Calculated properties

| Crystal | Space group | Method | Result |
|---|---|---|---|
| CuLiO4P | P2_1/c | DFT-HSE06 | theoretical energy band gap 3.93 eV |
| Mg3V2O5 | C2/m | DFT-HSE06 | cell volume per atom 9.5 Å³/atom |
| Co2GaAl | P4/mmm | DFT-r2SCAN | crystallographic density D_x 7.75 g/cm^3; energy above the convex hull of competing phases -1 meV atom⁻¹; cohesion energy 4.34 eV atom⁻¹; density of states at the Fermi energy 0.29 per eV per atom |
| B8MoTi2V | R3m | DFT-r2SCAN | crystallographic density D_x 5.29 g/cm^3; energy above the convex hull of competing phases 27 meV atom⁻¹; cohesion energy 6.60 eV atom⁻¹; density of states at the Fermi energy 0.22 per eV per atom |
| (001) AlMn4Ti3 surface | P4/mmm | DFT-r2SCAN | E_surf 1.65 J/m^2 |
| (011) iron monosilicide surface | P2_1/c | DFT-r2SCAN | E_surf 1.88 J/m^2 |
| AcNiO3 | Pm-3m | DFT-r2SCAN | largest local moment 1.04 Bohr magnetons; volume magnetization μ_0M 0.20 T; magnitude of the spin polarisation P at the Fermi energy 100 %; FM stabilisation energy against the most favourable competing order 9 meV per magnetic atom |
| ZnZrO3 | Pca21 | DFT-r2SCAN | crystallographic density D_x 5.90 g/cm^3; energy above the convex hull of competing phases 26 meV atom⁻¹; cohesion energy 6.01 eV atom⁻¹ |